First-principles data

TaWS4 (P-3m1)
functional: PET-OMat-S (machine-learned potential)
remark: doubtful: it includes the strain energy of another functional's geometry
formation enthalpy: -0.91 eV per atom